| compound | space group | system | lab value | functional | bulk modulus [GPa] |
|---|---|---|---|---|---|
| C6H4F4Br2Bi2 | P-1 | - | - | rVV10 | 11 |
| Cs3Au2I | P4/mmm | - | - | vdW-DF2 | 12 |
| NiMn₂NbO₆ | P1, triclinic | - | - | GGA-PBEsol | 154 |
| GdPd₂Ga₃ | P6/mmm, hexagonal | - | - | SevenNet-l3i5 (machine-learned potential) | 114 |
| Mn2Ni3Au3 | Pmmm | - | - | MACE-MPA-0 (machine-learned potential) | 150 |
| B4P3As | R3m | - | - | GGA-PBEsol | 162 |
| Cd4ZnSeTe4 | Cm | - | - | r²SCAN | 44 |
| LaGaN₂ | P3₁21, trigonal | - | - | MACE-MPA-0 (machine-learned potential) | 113 |
| wurtzite cadmium(II) oxide | - | relaxed from Cmc2_1 | CdO (halite, Fm-3m): bulk modulus 148 GPa (static compression) | GGA-PBEsol | 103 |
| RhPdIn₂ | P4/mmm, tetragonal | input structure: variant 2 in space group P4/mmm | - | GGA-PBEsol | 155 |
| HfAu₄Cd | C2/m, monoclinic | - | - | MACE-MPA-0 (machine-learned potential) | 117 |
| CTe2 | Ibam | - | - | rVV10 | 10 |